Calculated properties

r²SCAN predicts that the (011) Y7Ru2Te2 surface (space group Imm2) has a surface energy of 0.72 J m-2.

r²SCAN predicts that the (12-32) Pr3HoO6 surface (space group R-3) has a surface energy of 1.27 J m-2.

r²SCAN gives the (0001) surface of KSnAs (space group P63mc) a surface energy of 0.44 J m-2.

r2SCAN+rVV10 predicts that the (211) Zr3Cu3O surface (space group Fd-3m) has a surface energy of 2.03 J m-2.

r²SCAN predicts that the (103) CeNi2Sn2 surface (space group P4/nmm) has a surface energy of 1.17 J m-2.

r²SCAN predicts that the (010) Hf2ZnN surface (space group Cmcm) has a surface energy of 1.66 J m-2.

r2SCAN+rVV10 gives the (10-14) KSmSe2 surface (space group R-3m) a surface energy of 0.49 J m-2.

r²SCAN gives the (010) Ca16Ge15SiO48 surface (space group P-1) a surface energy of 1.33 J m-2.

r²SCAN predicts that the (112) ZrCu2Si2 surface (space group I4/mmm) has a surface energy of 1.37 J m-2.

r²SCAN predicts that the (11-21) SmCuCd surface (space group P-62m) has a surface energy of 1.07 J m-2.

r²SCAN predicts that the (332) surface of Zr2Ge (space group I4/mcm) has a surface energy of 1.99 J m-2.

r²SCAN gives the (110) BaCdGeTe4 surface (space group Ama2) a surface energy of 0.26 J m-2.

r2SCAN+rVV10 predicts that the (112) surface of BaAu2Zn2 (space group I4/mmm) has a surface energy of 0.87 J m-2.

r²SCAN predicts that the (301) surface of V4Zn5 (space group I4/mmm) has a surface energy of 1.82 J m-2.

r²SCAN predicts that the (100) magnesium aluminum oxide spinel surface (remark: may be polar) has a surface energy of 2.47 J m-2. When MgAl2O4 (spinel, Fd-3m) is measured, the mean surface energy is 1.8 J/m² (surface enthalpy, derived indirectly, oxide melt solution calorimetry).

r²SCAN predicts that the (101) MgNiIn surface (space group Fddd) (no spin) has a surface energy of 1.13 J m-2.